Formula, Space group, Case, Functional, Remark, Heat of formation [eV/atom], experiment
barium hafnium sulfide (Ba₅Hf₄S₁₃), I4/mmm, -, r2SCAN, -, -2.2, -
InSbSe₂, C2/c, -, SG4, doubtful: it includes the strain energy of another functional's geometry, -0.2, -
ordered NiGe₁.₅Si₀.₅, Aem2, -, PET-OMat-S (machine-learned potential), -, -0.2, -
iron cobalt germanide (Fe₂Co₃Ge), P-3m1, -, SevenNet-l3i5 (machine-learned potential), -, -0.2, -
yttrium aluminum carbide (YAlC), Cmcm, -, HSE06, doubtful: it includes the strain energy of another functional's geometry, -0.5, -
PbGe₃O₈, C2/m, -, r2SCAN, -, -1.6, -
Sc4PdAg3, P4/mmm, -, MS-B86bl, -, -0.5, -
As6WO12, R-3, -, HSE06, -, -1.4, -
Ti₂Si₂MoC₅, P3m1, -, PBEsol, -, 0.1, -
Ir-Co-Ni compound Ir₂Co₈Ni, C2/m, -, SOGGA11, doubtful: it includes the strain energy of another functional's geometry, 0.0, -
uranium silicide (U₃Si), I4/mmm, "initial space group Fmmm, No. 69", PBEsol+SOC, doubtful: it includes the strain energy of another functional's geometry, -0.3, U3Si (I4/mcm): formation enthalpy = -22 kcal/mol (298 K)
cesium cadmium selenide (Cs₂CdSe₂), Ibam, -, HSE06, -, -1.1, -
Ba₄AsI₅, Immm, -, PBEsol, -, -1.8, -
Ta-Cr-Mn compound Ta₄CrMn₃, P4/mmm, -, rMS-RPBEl, doubtful: it includes the strain energy of another functional's geometry, -0.2, -
ordered Ba₁.₅Ca₀.₅GeO₄, P-3m1, -, MACE-MPA-0 (machine-learned potential), -, -2.6, -
Nb-Mo-Ru compound Nb₆MoRu, I4/mmm, -, PBEsol, -, -0.2, -